DFT results

* InGaZnO4 (amorphous, quench rate = 3 K/ps), Zn atom (bonded to 5 O; 3.68 Å from the defect) at interstitial H (charge +1; as a hydroxyl; nearest metals In at 2.6 Å, Zn at 2.6 Å, In at 2.6 Å, Ga at 2.7 Å and Zn at 2.9 Å): HSE06 on r2SCAN geometries (remark: such values missed their lab check; a learned potential made the glass; includes a lasting rearrangement of the glass) C_Q (e²qQ/h) of ⁶⁷Zn 13.8 MHz